Simulation summary

At the DFT (PBEsol) level, Pd₃Pt₃GeSi₂ (P6̄) shows a ρ of 13.19 g/cm³, an average distance from each atom to its closest neighbor of 2.470 angstrom, a cell length a of 6.486 angstrom, a lattice constant c of 3.570 angstrom and an average distance from the Pt site to its 4 nearest neighbors of 2.446 angstrom.
At the DFT (r2SCAN) level, HfNbGe₄ (F222) shows a ρ of 9.214 g/cm³, an average distance from each atom to its closest neighbor of 2.667 angstrom, a cell length a of 5.131 angstrom, a lattice constant b of 8.818 angstrom, a lattice constant c of 8.954 angstrom and an average distance from the Hf site to its 10 nearest neighbors of 2.850 angstrom.
At the DFT (PBE) level, TiVF6Cl2 (Fm-3m) shows a ρ of 3.586 g/cm³, an average distance from each atom to its closest neighbor of 2.141 angstrom, a cell length a of 8.070 angstrom and an average distance from the Ti site to its 6 nearest neighbors of 1.944 angstrom.
At the DFT (PBE) level, yttrium scandate (P3m1) shows a ρ of 4.794 g/cm³, an average distance from each atom to its closest neighbor of 2.172 angstrom, a cell length a of 3.543 angstrom, a lattice constant c of 5.795 angstrom and an average distance from the Y site to its 7 nearest neighbors of 2.348 angstrom. In the lab, YScO3 (perovskite, Pnma) shows a density of 4.931 g/cm³ (from unit-cell volume).